DFT results

Gd2Si2O7 (space group P21/c), (010) surface, 5.5 Å film by r²SCAN -> electron affinity (EA) 2.17 eV